DFT results

Compound; Space group; Functional; Result
TaV2MoO6; R3; r2SCAN+U shifted to the HSE06 gap; "n(E ⊥ c) at 589 nm 2.87; n (E ∥ c, λ = 589 nm) 2.89"
Co4CrZr; F-43m; r2SCAN; "C_abs/V of a small sphere in water (400–700 nm) 12 μm²/μm³; C_abs/V of a small sphere in water (700–1350 nm) 3.7 μm²/μm³"
RbMnHP3O10; C2/c; r2SCAN+U; "electron DOS effective mass 1.4 m0; conduction-band effective DOS at 300 K 4.3e+19 cm⁻³; separation between the lowest conduction band and the next one of the same spin 1.04 eV; energy separation to the opposite-spin conduction band minimum 2.61 eV; hole effective mass 4.2 m0; m_dh* 3.3 m0"
ScZn3Na2F12; R-3m; HSE06; calculated bandgap 0.00 eV
SnZnTi; Amm2; r2SCAN; Fermi-level density of states g(E_F) in the presence of SOC 0.47 per eV per atom
Sr5Ag2In; I4/mcm; r2SCAN; Fermi-level density of states 0.63 per eV per atom
BiErK2Te4; P2/m; r2SCAN+rVV10 shifted to the HSE06 gap; "static index of refraction (electronic only) 2.88; ion-clamped dielectric constant 8.28; RI at 589 nm 3.45; static electronic birefringence 0.309; Δn(589 nm) 0.692; direct absorption onset at α = 1 μm⁻¹ 2.28 eV"
GdKGeS4; P21; r2SCAN+rVV10; "number of 3p electrons per potassium atom in filled states 6.0; occupied K 3p band center relative to the valence band maximum -12.80 eV; number of 5d electrons per gadolinium atom in filled states 1.7; number of 4f electrons per gadolinium atom in filled states 7.1; occupied Gd 4f band center relative to the valence band maximum -4.19 eV; number of 4s electrons per germanium atom in filled states 1.1"